DFT results

According to r²SCAN ΔSCF on r²SCAN+rVV10 geometries, a surface In atom (bonded to 5 O, and to O of the adsorbate; 1.3 Å below the adsorbate-free surface's top heavy atom; one of 2 alike) beside the adsorbed product of the step MoO2Cl2 → MoO2Cl* + Cl* on clean In$_{2}$O$_{3}$(111) (bixbyite, space group Ia-3) (coverage 0.56 × 10¹⁴ cm⁻²) (remark: its lab check passed, but had no case like this; its calibration, in a metal, may not carry over; the product may have lower forms) has an E$_{B}$(In 3d5/2) (adsorbate-free surface E$_{vac}$ = 0, calibrated to one experimental line) of 449.44 eV.
At the HSE06 ΔSCF on r²SCAN+rVV10 geometries level, a surface In atom (bonded to 4 O, and to Cl of the adsorbate; 1.1 Å below the adsorbate-free surface's top heavy atom) beside intact adsorbed AlCl3 on bare amorphous InGaZnO4 (coverage 0.86 per nm²) (remark: its lab check passed, but had no case like this; one small patch, and a learned potential made the glass; its calibration, in a metal, may not carry over) shows an E$_{B}$(In 3d5/2) (adsorbate-free surface E$_{vac}$ = 0, calibrated to one experimental line) of 450.61 eV.